First-principles data

[hybrid DFT (HSE06)] HfZrO4 (space group Pc), Ta on Hf's site next to Y on Hf's site, an ordered alloy: binding energy of the complex (energy cost of separating the pair) for E_F = E_v + E_g/2 = 0.23 eV, binding energy of the complex (energy cost of separating the pair) for neutral defects = 4.27 eV
[DFT (r2SCAN)] Ba4Ir3TaO12 (space group R-3m, No. 166), (10-14) facet, top layer half a layer of Ba2O2, then Ir: work function Φ = 3.52 eV
[r2SCAN with HSE06 band edges] BaAuSF (space group Cmme, No. 67), F_{S}: no. of unpaired electrons for defect charge +1 = 0.00, no. of unpaired electrons for defect charge 0 = 1, no. of unpaired electrons for defect charge -1 = 0.00, no. of unpaired electrons for defect charge -3 = 0.00
[r2SCAN+rVV10] Ba6BiSe4 (space group Cmcm), (100) surface, ending in Ba6BiSe4 over Ba6BiSe4: azimuthally averaged tensile surface stress = 0.3 N/m
[hybrid DFT (HSE06)] Li2Ti6O13 (space group C2/m), Li on Ti's site, site 4i at 0.23 0 0.77: transition level ε(2+/3+) measured from the VBM = 1.00 eV, transition level ε(2+/3+) measured down from the CBM = 3.62 eV
[r2SCAN+rVV10] As4Se2S3 (space group C2/c, No. 15): layer exfoliation energy = 18.8 meV/Å^2, energy of exfoliation = 86 meV/atom, single-layer ionisation potential = 5.01 eV, monolayer EA = 3.91 eV
[r2SCAN+rVV10 with HSE06 band edges] ordered InAs0.875P0.125 (space group F-43m, No. 216), P_{i}: zero-phonon line for hole capture in charge state 0 = 0.32 eV, d_FC (hole capture, initial charge state 0) = 0.31 eV
[DFT (r2SCAN)] beta-TaON (space group P21/c, No. 14): cohesive energy with SOC = 7.22 eV/atom